DFT results

clean Cu(111), C atom (in C2H6N; bonded to 3 H and N; one of 2 alike) of the adsorbed product of the step Ta(NMe2)5 → Ta(NMe2)4* + NMe2*, at a coverage of 1.14/nm² by PBEsol ΔSCF on r²SCAN+rVV10 geometries (remark: not checked against measurements; the product may have lower forms; the hole is probably overscreened in this small cell) → core-level C 1s binding-energy shift (relative to C bonded to 3 H and N in gaseous Ta(NMe2)5, after adding the adsorbate-free surface's work function) -0.46 eV
SiO2 on 4H-SiC(11-20), C atom (bonded to 3 Si at 1.77 to 1.78 Å; 2.1 Å from the defect's centre; 5.1 Å into the 4H-SiC from the interface) at a Si vacancy (charge -3; spin moment 1 μB; 6.8 Å into the 4H-SiC from the interface) in a stack by r²SCAN ΔSCF on HSE06 geometries (remark: atoms' shifts narrowly missed their lab check; one small model of the interface; the mean of any spin-split line) → core-level C 1s binding-energy shift (relative to the same atom without the defect) -3.08 eV
bare Ru(0001), C atom (in C6H18HfN3; bonded to 3 H and N; C-N 1.44 Å) of the adsorbed product of the step Hf(NMe2)4 → Hf(NMe2)3* + NMe2*, coverage 0.99 per nm² by PBEsol ΔSCF on r²SCAN+rVV10 geometries (remark: not checked against measurements; the product may have lower forms; the hole is probably overscreened in this small cell; a charge-transfer final state, so the main line may lie higher) → core-level C 1s binding-energy shift (relative to C bonded to 3 H and N in gaseous Hf(NMe2)4, a mean over 8 such atoms, after adding the adsorbate-free surface's work function) -0.10 eV
hydroxyl-covered monoclinic ZrO2(-111) with a bridging OH density of 4.5 × 10¹⁴ cm⁻², C atom (bonded to 2 H and 2 C) of intact adsorbed (3-aminopropyl)triethoxysilane, at a coverage of 0.75/nm² by PBEsol ΔSCF on r²SCAN+rVV10 geometries (remark: not checked against measurements; a bond of the surface opens) → core-level C 1s binding-energy shift (relative to C bonded to 2 H and 2 C in gaseous APTES) -0.09 eV
4H-SiC (space group P63mc), B on Si's site next to vanadium (V, which isn't a vacancy) on Si's site, 4H polytype, charge 0, on the Si site with 4 C at 1.89 to 1.90 Å and the Si site with 4 C at 1.88 to 1.89 Å, atom: C with 1 B at 1.82 Å, 1 V at 1.90 Å and 2 Si at 1.90 Å, 1.8 Å from the defect by PBEsol ΔSCF on r²SCAN geometries (remark: such values missed their lab check) → core-level C 1s binding-energy shift (relative to the same site in the perfect crystal) -0.15 eV, core-level C 1s binding-energy shift (relative to the mean over C's sites in the perfect crystal) -0.18 eV
bare GaN(10-10) surface, C atom (bonded to H and 2 C, and to Ga of the surface) of intact adsorbed hexafluoroacetylacetone (enol), at a coverage of 1.01/nm² by PBEsol ΔSCF on r²SCAN+rVV10 geometries (remark: not checked against measurements; at best metastable, as a reacted form is lower) → core-level C 1s binding-energy shift (relative to C bonded to H and 2 C in gaseous Hhfac) -2.08 eV
hydroxylated α-Al2O3 (0001) facet with bridge-bonded OH at a surface concentration of 15.3/nm², C atom (in C10H24N3W; bonded to N and 3 C; one of 2 alike) of the adsorbed product of the step O-H* + W(NtBu)2(NMe2)2 → O-W(NtBu)2(NMe2)* + HNMe2, at a coverage of 0.73/nm² by PBEsol ΔSCF on r²SCAN+rVV10 geometries (remark: not checked against measurements; the product may have lower forms) → core-level C 1s binding-energy shift (relative to C bonded to N and 3 C in gaseous W(NtBu)2(NMe2)2) -1.32 eV
(101)-oriented α-cristobalite SiO2 with a single-silanol surface concentration of 4.9 × 10¹⁴ cm⁻², C atom (in C8H20HfN2; bonded to 2 H, N and C; C-N 1.45 Å, C-C 1.53 Å) of the adsorbed product of the step O-Hf(NEt2)3* + H → O-Hf(NEt2)2* + HNEt2 (earlier: Hf(NEt2)4 binds at O-H and loses NEt2 as HNEt2), at a coverage of 0.61/nm² by r²SCAN ΔSCF on r²SCAN+rVV10 geometries (remark: not checked against measurements; the product may have lower forms) → core-level C 1s binding-energy shift (relative to C bonded to 2 H, N and C in gaseous Hf(NEt2)4, a mean over 8 such atoms) 0.35 eV, initial-state part of the C 1s shift (relative to C bonded to 2 H, N and C in gaseous Hf(NEt2)4, a mean over 8 such atoms) 0.92 eV, final-state (screening) part of the C 1s shift (relative to C bonded to 2 H, N and C in gaseous Hf(NEt2)4, a mean over 8 such atoms) -0.57 eV
bare monoclinic HfO2(001), C atom (in C2H6N; bonded to 3 H and N; one of 2 alike) of reacted SiH(NMe2)3 (split into C4H13N2Si (on Hf and O) and C2H6N (on Hf)), coverage 0.95 per nm² by PBEsol ΔSCF on r²SCAN+rVV10 geometries (remark: not checked against measurements; the surface is metastable, as it has a lower form; other products may be lower) → core-level C 1s binding-energy shift (relative to C bonded to 3 H and N in gaseous SiH(NMe2)3) -0.50 eV
a-InGaZnO4 functionalized with OH at 6.9 groups/nm², C atom (in C8H20N2OTa; bonded to 3 H and C; one of 5 alike) of the adsorbed product of the step O-Ta(NtBu)(NEt2)2* + H2O → O-Ta(NtBu)(NEt2)(OH)* + HNEt2 (earlier: Ta(NtBu)(NEt2)3 binds at O-H and loses NEt2 as HNEt2), at a coverage of 0.86/nm² by r²SCAN ΔSCF on r²SCAN+rVV10 geometries (remark: not checked against measurements; one small patch, and a learned potential made the glass; the surface is metastable, as it has a lower form; the product may have lower forms) → core-level C 1s binding-energy shift (relative to C bonded to 3 H and C in gaseous Ta(NtBu)(NEt2)3, C-C 1.53 Å) -0.64 eV, initial-state part of the C 1s shift (relative to C bonded to 3 H and C in gaseous Ta(NtBu)(NEt2)3, C-C 1.53 Å) 0.05 eV, final-state (screening) part of the C 1s shift (relative to C bonded to 3 H and C in gaseous Ta(NtBu)(NEt2)3, C-C 1.53 Å) -0.69 eV
chlorinated rutile TiO2(110), with 2.6 terminal Cl and 2.6 bridging Cl per nm², C atom (bonded to 3 H and C) of intact adsorbed EtSH, at a coverage of 0.87/nm² by HSE06 ΔSCF on r²SCAN+rVV10 geometries (remark: not checked against measurements) → core-level C 1s binding-energy shift (relative to C bonded to 3 H and C in gaseous EtSH) -0.18 eV
clean, distorted cubic TaN(100) surface, C atom (bonded to 3 H and N; one of 4 alike) of intact adsorbed Hf(NEtMe)4, at a coverage of 0.65/nm² by RPBE ΔSCF on r²SCAN+rVV10 geometries (remark: not checked against measurements; the thin slab distorts; the surface is metastable, as it has a lower form; the slab is probably too thin, so it may be 0.4 eV off; the hole is probably overscreened in this small cell) → core-level C 1s binding-energy shift (relative to C bonded to 3 H and N in gaseous Hf(NEtMe)4, a mean over 4 such atoms, after adding the adsorbate-free surface's work function) -1.36 eV
bare RuAl(110) surface, C atom (bonded to H, 2 C and Ru, and to Ru of the surface) of intact adsorbed (2,4-dimethylpentadienyl)(ethylcyclopentadienyl)ruthenium, at a coverage of 1.00/nm² by PBEsol ΔSCF on r²SCAN+rVV10 geometries (remark: not checked against measurements; partly dissociated, with a bond stretched by over 18%) → core-level C 1s binding-energy shift (relative to C bonded to H, 2 C and Ru in gaseous Ru(EtCp)(dmpd), 1.42, 1.43 and 2.20 Å from its heavy neighbours, after adding the adsorbate-free surface's work function) -0.18 eV
HfZrO4 (space group No. 7), pair made of La on the Zr site and C on the O site, polar orthorhombic phase, Hf and Zr in alternate (001) planes, charge +1, on the O site with 2 Hf at 2.13 to 2.25 Å and 2 Zr at 2.13 to 2.26 Å, atom: C with 2 O at 1.50 to 1.52 Å, 2 Hf at 2.15 to 2.38 Å, 1 Zr at 2.47 Å and 1 La at 2.76 Å, part of the defect by r²SCAN ΔSCF (remark: such values missed their lab check) → core-level C 1s binding-energy shift (relative to C on O's site at charge -2) 5.67 eV, initial-state part of the C 1s shift (relative to C on O's site at charge -2) 5.05 eV, final-state (screening) part of the C 1s shift (relative to C on O's site at charge -2) 0.62 eV
clean Mo(110), C atom (bonded to 3 H and C; one of 6 alike) of intact adsorbed W(NtBu)2(NMe2)2, at a coverage of 0.65/nm² by PBEsol ΔSCF on r²SCAN+rVV10 geometries (remark: not checked against measurements; partly dissociated, with a bond stretched by over 18%; at best metastable, as a reacted form is lower) → core-level C 1s binding-energy shift (relative to C bonded to 3 H and C in gaseous W(NtBu)2(NMe2)2, after adding the adsorbate-free surface's work function) -0.73 eV
bare Cu2O(111), C atom (in CH3AlCl; bonded to 3 H and Al) of reacted AlMe2Cl (split into CH3AlCl (on Cu and O) and CH3O (with O from the slab, with no bond to the surface)), coverage 0.81 per nm² by HSE06 ΔSCF on r²SCAN+rVV10 geometries (remark: not checked against measurements; another termination may be more stable; the surface is metastable, as it has a lower form; other products may be lower) → core-level C 1s binding-energy shift (relative to C bonded to 3 H and Al in gaseous AlMe2Cl) -0.80 eV
clean Ir(111), C atom (bonded to H and 2 C, and to Ir of the surface; one of 3 alike) of intact adsorbed pyridine, at a coverage of 0.98/nm² by RPBE ΔSCF on r²SCAN+rVV10 geometries (remark: not checked against measurements) → core-level C 1s binding-energy shift (relative to C bonded to H and 2 C in gaseous pyridine, a mean over 3 such atoms, after adding the adsorbate-free surface's work function) -1.10 eV
hydroxylated hexagonal La2O3(0001), with 10.0 OH per nm², C atom (in C2H6Al; bonded to 3 H and Al; one of 2 alike) of the adsorbed product of the step O-H* + AlMe3 → O-AlMe2* + CH4, coverage 0.83 per nm² by HSE06 ΔSCF on r²SCAN+rVV10 geometries (remark: not checked against measurements; one of several forms of this termination; the surface is metastable, as it has a lower form; the product may have lower forms; a little less sure, as it converged slowly) → core-level C 1s binding-energy shift (relative to C bonded to 3 H and Al in gaseous AlMe3) -2.20 eV
hydroxylated β-Ga2O3(010), with 5.8 terminal OH and 5.8 bridging OH per nm², C atom (in C4H10GaO; bonded to 2 H, O and C) of the adsorbed product of the step O-GaEt2* + N2O → O-GaEt(OEt)* + N2 (earlier: GaEt3 binds at O-H and loses Et as C2H6), coverage 0.73 per nm² by r²SCAN ΔSCF on r²SCAN+rVV10 geometries (remark: not checked against measurements; the product may have lower forms) → core-level C 1s binding-energy shift (relative to C bonded to 3 H and C in gaseous GaEt3) 1.01 eV, initial-state part of the C 1s shift (relative to C bonded to 3 H and C in gaseous GaEt3) 2.14 eV, final-state (screening) part of the C 1s shift (relative to C bonded to 3 H and C in gaseous GaEt3) -1.13 eV
bixbyite (Ia-3) Y2O3 with a hydroxylated (111) face carrying bridging OH at an areal density of 3.1 nm⁻², C atom (in C5H7O2; bonded to 3 H and C; one of 2 alike) of reacted acetylacetone (enol) (split into C5H7O2 (on Y) and H (on O)), at a coverage of 0.52/nm² by r²SCAN ΔSCF on r²SCAN+rVV10 geometries (remark: not checked against measurements; other products may be lower) → core-level C 1s binding-energy shift (relative to C bonded to 3 H and C in gaseous Hacac, a mean over 2 such atoms) -1.51 eV, initial-state part of the C 1s shift (relative to C bonded to 3 H and C in gaseous Hacac, a mean over 2 such atoms) -0.30 eV, final-state (screening) part of the C 1s shift (relative to C bonded to 3 H and C in gaseous Hacac, a mean over 2 such atoms) -1.21 eV
bare NiSi(010), in the setting Pnma, whose b is the shortest axis, C atom (bonded to 3 H and C; one of 2 alike) of intact adsorbed AlMe2(OiPr), coverage 0.44 per nm² by PBEsol ΔSCF on r²SCAN+rVV10 geometries (remark: not checked against measurements; the thin slab distorts; the surface is metastable, as it has a lower form; at best metastable, as a reacted form is lower) → core-level C 1s binding-energy shift (relative to C bonded to 3 H and C in gaseous AlMe2(OiPr), after adding the adsorbate-free surface's work function) -0.58 eV
bare MgO(100) surface, C atom (in C5H7O2; bonded to 3 H and C; one of 2 alike) of reacted acetylacetone (enol) (split into C5H7O2 (on Mg) and H (on O)), at a coverage of 0.71/nm² by PBEsol ΔSCF on r²SCAN+rVV10 geometries (remark: not checked against measurements; other products may be lower) → core-level C 1s binding-energy shift (relative to C bonded to 3 H and C in gaseous Hacac, a mean over 2 such atoms) -1.53 eV
hydroxylated wurtzite-phase ZnO(10-10) carrying 3.0 terminal and 3.0 bridging OH with 3.0 co-adsorbed H2O per nm², C atom (in C2H6Al; bonded to 3 H and Al; one of 2 alike) of the adsorbed product of the step O-H* + AlMe3 → O-AlMe2* + CH4, at a coverage of 0.75/nm² by HSE06 ΔSCF on r²SCAN+rVV10 geometries (remark: not checked against measurements; the product may have lower forms) → core-level C 1s binding-energy shift (relative to C bonded to 3 H and Al in gaseous AlMe3) -1.53 eV
clean Si(100)-p(2×2) with buckled dimers, C atom (in C8H21N2Si; bonded to 3 H and C; one of 6 alike) of reacted SiH2(NHtBu)2 (split into C8H21N2Si (on Si) and H (on Si)), at a coverage of 0.42/nm² by r²SCAN ΔSCF on r²SCAN+rVV10 geometries (remark: not checked against measurements; other products may be lower) → core-level C 1s binding-energy shift (relative to C bonded to 3 H and C in gaseous SiH2(NHtBu)2) -0.18 eV, initial-state part of the C 1s shift (relative to C bonded to 3 H and C in gaseous SiH2(NHtBu)2) 1.32 eV, final-state (screening) part of the C 1s shift (relative to C bonded to 3 H and C in gaseous SiH2(NHtBu)2) -1.50 eV
β-Si3N4(10-10) surface with 4.5 NH2 and 4.5 NH groups per nm², C atom (in C5H7O2, which has no bond to the surface; bonded to H and 2 C) of reacted acetylacetone (enol) (split into C5H7O2 (with no bond to the surface) and H (on N)), at a coverage of 0.76/nm² by PBEsol ΔSCF on r²SCAN+rVV10 geometries (remark: not checked against measurements; other products may be lower) → core-level C 1s binding-energy shift (relative to C bonded to H and 2 C in gaseous Hacac) -2.05 eV
clean Al(111), C atom (in C11H10Co2O5; bonded to O and Co; one of 5 alike) of the adsorbed product of the step CCTBA → CO* + C11H10Co2O5* (CCTBA dissociates at its Co-C bond), at a coverage of 0.91/nm² by r²SCAN ΔSCF on r²SCAN+rVV10 geometries (remark: not checked against measurements; the product may have lower forms) → core-level C 1s binding-energy shift (relative to C bonded to O and Co in gaseous CCTBA, a mean over 6 such atoms, after adding the adsorbate-free surface's work function) -2.57 eV, initial-state part of the C 1s shift (relative to C bonded to O and Co in gaseous CCTBA, a mean over 6 such atoms, after adding the adsorbate-free surface's work function) -0.02 eV, final-state (screening) part of the C 1s shift (relative to C bonded to O and Co in gaseous CCTBA, a mean over 6 such atoms, after adding the adsorbate-free surface's work function) -2.55 eV
Si0.5Ge0.5(100)-p(2×2) (clean, asymmetric-dimer model), C atom (bonded to 3 H and Si; one of 6 alike) of intact adsorbed SiMe3(NHSiMe3), at a coverage of 0.82/nm² by r²SCAN ΔSCF on r²SCAN+rVV10 geometries (remark: not checked against measurements; one random arrangement of the alloy) → core-level C 1s binding-energy shift (relative to C bonded to 3 H and Si in gaseous SiMe3(NHSiMe3)) 0.15 eV, initial-state part of the C 1s shift (relative to C bonded to 3 H and Si in gaseous SiMe3(NHSiMe3)) 1.61 eV, final-state (screening) part of the C 1s shift (relative to C bonded to 3 H and Si in gaseous SiMe3(NHSiMe3)) -1.46 eV
bare Pd(111), C atom (bonded to H, 2 C and Hf; one of 5 alike) of intact adsorbed HfCp(NMe2)3, coverage 0.95 per nm² by RPBE ΔSCF on r²SCAN+rVV10 geometries (remark: not checked against measurements; the hole is probably overscreened in this small cell; a charge-transfer final state, so the main line may lie higher) → core-level C 1s binding-energy shift (relative to C bonded to H, 2 C and Hf in gaseous HfCp(NMe2)3, after adding the adsorbate-free surface's work function) 0.29 eV